Computed values

Ti5NbC2As2 (space group Amm2) | mBEEF | density of states within about 0.4 eV of the Fermi energy 0.447 states/eV per atom
Ca3AuAl3Ge2 (space group P31m), Tl substituting for Al, 1 in 9 | HSE | density of states within about 0.4 eV of the Fermi energy 0.141 states/eV per atom
RuRh2Al3 (space group P4/mmm), neutral H_i, 24-atom simulation cell | optB88-vdW | density of states within about 0.4 eV of the Fermi energy 0.234 states/eV per atom
Fe2MnSnN (space group P4/mmm), Co_Fe, site fraction 1/12 | HISS (remark: doubtful: the cell isn't fully relaxed) | density of states within about 0.4 eV of the Fermi energy 0.226 states/eV per atom | spin polarisation near the Fermi level 54.90 % | net spin magnetisation per cell 59 μ_B | largest local spin magnetic moment μ_spin 3.893 μ_B
CaPd2GaGe (space group P4/nmm), neutral Ga_i, 30-atom simulation cell | optB88-vdW | density of states within about 0.4 eV of the Fermi energy 0.481 states/eV per atom
Fe5Co7Pt2 (space group C2/m) | GGA-PBEsol (remark: doubtful: it relaxed to a cell whose proportions differ from the given one's by over 8%) | density of states within about 0.4 eV of the Fermi energy 0.860 states/eV per atom | spin polarisation near the Fermi level -47.20 % | largest local spin magnetic moment μ_spin 2.755 μ_B
Pd2Au5Ag (space group Pbam), Cu_Au (site 1 of 3), site fraction 1/20 | BLYP | density of states within about 0.4 eV of the Fermi energy 0.318 states/eV per atom
In3B3P5As (space group P3m1), Si_B (next to 3 As and 1 P), site fraction 1/9 | GGA-PBEsol | density of states within about 0.4 eV of the Fermi energy 0.135 states/eV per atom
Ti6CN (space group P-31c), neutral N vacancy, 48-atom cell | r²SCAN | density of states within about 0.4 eV of the Fermi energy 0.870 states/eV per atom
Ti5Hf2C2N5 (space group C2/m), neutral Ti vacancy (site 2 of 3), 42-atom cell | GGA-PBEsol | density of states within about 0.4 eV of the Fermi energy 0.291 states/eV per atom
A15 V3Ir, Rh_Ir, site fraction 1/8 | r2SCAN+rVV10 | density of states within about 0.4 eV of the Fermi energy 0.736 states/eV per atom
Zr3Ge2 (space group P4/mbm), Nb_Zr (4-fold site), site fraction 1/18 | r2SCAN+D3(BJ) | density of states within about 0.4 eV of the Fermi energy 0.642 states/eV per atom
In2Ga2P3Sb (space group Cm) | GGA-PBEsol | density of states within about 0.4 eV of the Fermi energy 0.038 states/eV per atom
Os2B3 (space group P63/mmc) | r²SCAN | density of states within about 0.4 eV of the Fermi energy 0.167 states/eV per atom
MgGa5 (space group R32), neutral Ga_Mg, 24-atom simulation cell | GGA-PBEsol | density of states within about 0.4 eV of the Fermi energy 0.370 states/eV per atom
TmFe4Cu3O12 (space group Im-3) | r²SCAN | density of states within about 0.4 eV of the Fermi energy 0.486 states/eV per atom | spin polarisation near the Fermi level -46.61 % | largest local spin magnetic moment μ_spin 3.163 μ_B
211 MAX phase Nb2AlC, Y_Nb, site fraction 1/16 | GGA-PBEsol | density of states within about 0.4 eV of the Fermi energy 0.367 states/eV per atom
Nb14VSn (space group P4/mmm), neutral Vac_Nb (site 1 of 5), 32-atom simulation cell | optB88-vdW | density of states within about 0.4 eV of the Fermi energy 1.174 states/eV per atom
Pt2B (space group Fddd), neutral V_Pt, 24-atom simulation cell | rev-vdW-DF2 | density of states within about 0.4 eV of the Fermi energy 0.294 states/eV per atom
La2AgSi3 (space group Fmmm), neutral V_Si (site 1 of 2), 24-atom simulation cell | optB88-vdW | density of states within about 0.4 eV of the Fermi energy 0.565 states/eV per atom
IrIn6Se2S (space group P1), Br substituting for Se (5-fold site), 1 in 6 | SG4 (remark: doubtful: the average over energy may be far from the value at the Fermi level itself, and can even change the other way) | density of states within about 0.4 eV of the Fermi energy 0.194 states/eV per atom
Ba2Au3Sn4Ge (space group P-4m2), neutral V_Ba, 30-atom simulation cell | r2SCAN+D3(BJ)+SOC | density of states within about 0.4 eV of the Fermi energy 0.397 states/eV per atom
Sc4AgZn (space group P4/mmm), Cd_Zn, site fraction 1/4 | HISS | density of states within about 0.4 eV of the Fermi energy 0.936 states/eV per atom
Pd2TeSe6 (space group P-31m) | optB86b-vdW | density of states within about 0.4 eV of the Fermi energy 0.486 states/eV per atom